First-principles data

Task: estimate the HSE06 result for KBe2B3O7 (C2/c).
Answer: ε<sub>inf</sub> 2.40, index of refraction (n) 1.55, double refraction 0.099, optical reflectivity at photon energies below E<sub>g</sub> 0.047 and electronic dipole polarizability 10.5 Å³ per formula unit

Q: What does HSE06 give for orthorhombic Li<sub>3</sub>TaO<sub>4</sub> (trilithium tantalate) (Pmn2<sub>1</sub>)?
A: The ε<sub>inf</sub> is 2.90, the index of refraction (n) is 1.70, the double refraction is 0.053, the optical reflectivity at photon energies below E<sub>g</sub> is 0.067 and the electronic dipole polarizability is 8.26 Å³ per formula unit.

Q: What does r2SCAN and r2SCAN+rVV10 give for rhombohedral YAg<sub>3</sub>Te<sub>3</sub> (R-3)?
A: The ε<sub>inf</sub> is 10.1, the phonon contribution to the static permittivity is 6.92, the index of refraction (n) is 3.18, the double refraction is 0.235, the optical reflectivity at photon energies below E<sub>g</sub> is 0.272 and the electronic dipole polarizability is 34.1 Å³ per formula unit.

Q: What does r2SCAN and r2SCAN+rVV10 give for AuSbSe (C2/c)?
A: The ε<sub>inf</sub> is 25.7, the phonon contribution to the static permittivity is 4.98, the index of refraction (n) is 5.07, the double refraction is 0.931, the optical reflectivity at photon energies below E<sub>g</sub> is 0.449 and the electronic dipole polarizability is 15.7 Å³ per formula unit.

In experiments on KNbO3 (Amm2), the electronic permittivity is 4.5 (single crystal, at 1060 nm, square of refractive index at 1.06 um), the refractive index is 2.3 and the size of the birefringence is 0.1789 (orthorhombic, single crystal, at 532 nm).
Task: estimate the r2SCAN result for orthorhombic KNbO<sub>3</sub> (potassium metaniobate) (Amm2) (remark: has imaginary modes).
Answer: ε<sub>inf</sub> 4.89, index of refraction (n) 2.21, double refraction 0.178, optical reflectivity at photon energies below E<sub>g</sub> 0.142, electronic dipole polarizability 8.78 Å³ per formula unit and ω<sub>LO</sub>,max 826 1/cm

Q: What does HSE06 give for orthorhombic ZnScInSe<sub>3</sub> (Cmcm)?
A: The ε<sub>inf</sub> is 8.59, the index of refraction (n) is 2.93, the double refraction is 0.020, the optical reflectivity at photon energies below E<sub>g</sub> is 0.241 and the electronic dipole polarizability is 24.7 Å³ per formula unit.

Task: estimate the r2SCAN result for monoclinic NaCuO<sub>2</sub> (sodium cuprate(III)) (C2/m).
Answer: ε<sub>inf</sub> 5.02, phonon contribution to the static permittivity 3.00, index of refraction (n) 2.24, double refraction 1.198, optical reflectivity at photon energies below E<sub>g</sub> 0.147 and electronic dipole polarizability 6.22 Å³ per formula unit

Task: estimate the r2SCAN result for monoclinic CaAsS<sub>3</sub> (P2<sub>1</sub>/c).
Answer: ε<sub>inf</sub> 5.46, phonon contribution to the static permittivity 6.74, index of refraction (n) 2.34, double refraction 0.066, optical reflectivity at photon energies below E<sub>g</sub> 0.161 and electronic dipole polarizability 16.8 Å³ per formula unit